DFT results

BaPbZrSnO6 in F-43m
functional: PBE0
calculated direct band gap: 5.191 eV